Simulation summary

- NiIr$_{2}$Co$_{2}$ (Cm, #8): LDA (remark: doubtful: it includes the strain energy of another functional's geometry) mixing enthalpy with respect to I4/m Ir$_{4}$Ni and I4/m Co$_{4}$Ni 17.64 meV atom⁻¹
- NbInO$_{3}$ (P4mm, #99): evGW0+BSE 589 nm refractive index with excitonic contributions included 2.395
- Zr3Sc2Zn (P4/mmm): vdW-DF3-opt2 DOS near E$_{F}$ (about ±0.2 eV) 1.143 states/eV per atom
- NbHfF$_{6}$ (Fm$\bar{3}$m, #225): MACE-MPA-0 (machine-learned potential) softest optical mode frequency at q = 0 (negative if unstable) 52.62 cm-1
- Nb3Te2 (I4/mmm): HSE06+D3(BJ) formation energy from the elements -0.47 eV atom⁻¹
- AlIn$_{2}$NAs$_{2}$ (P3m1, #156): WC calculated E$_{gap}$ 0.00 eV
- Pt$_{3}$ScLu$_{2}$Li$_{3}$Ge$_{3}$ (Imm2, #44): PBE0-1/3+SOC calculated minimum direct band gap 2.218 eV
- AuCuGa2Se4 (I-4), on the lattice of AuCuIn2Se4: PBEsol (remark: without LO-TO splitting) highest Γ-point phonon frequency 201 cm-1